Computed values

Crystal; Space group; Case; Functional; Closest He-Si contact [Å]; Closest He-Ti contact [Å]; Separation of the helium atom from the closest ideal He-neighboring silicon lattice site [Å]; Jump length λ of the helium atom [Å]
TiSi2; Cmcm; interstitial He (He_i) diffusion, at the highest-energy saddle point for 3D diffusion, He coordinated by 4 Si and 1 Ti; DFT (r2SCAN); 1.93; 1.99; 1.43; 2.84